Computed values

crystal	space group	case	theory	result
SnCd5SeTe5	Cm	-	r2SCAN	density of states N(E) averaged over approximately EF ± 0.4 eV 0.210 states/eV per atom
RuCo3Pt2Ni2	P-4m2	at 4 GPa	TM	density of states N(E) averaged over approximately EF ± 0.2 eV 1.169 states/eV per atom; spin polarisation in the vicinity of the Fermi level -20.91 %; largest atomic spin magnetic moment 1.754 μB
SrNiPdGe	P-6m2	-	r2SCAN	enthalpy of formation -0.54 eV/atom
Sr4Zr3O10	I4/mmm	-	SevenNet-l3i5+D3(BJ) (machine-learned potential)	volume 15.0 Å³/atom
Fe2Co3PtNi2	Cmmm	-	EAM (force field)	volume 11.4 Å³/atom
BaAl2Mn2O8	P-3	-	PBEsol	enthalpy of formation -2.27 eV/atom
CdRhF6	P-31c	-	r2SCAN	calculated density 5.029 g/cc; avg. NN distance rNN 1.960 Å; unit cell dimension a 5.076 Å; length of lattice vector c 9.745 Å; average Cd-site bond length (6 nearest neighbors) 2.239 Å
CsCd4Bi3	P4/mmm	-	PET-OMat-S (machine-learned potential)	C44 1.66 GPa; ν (Hill average) 0.431; longitudinal acoustic velocity (polycrystalline average) 1.695 km/s; transverse wave speed cT in a polycrystalline solid 0.591 km/s; θD from elastic constants 60.75 K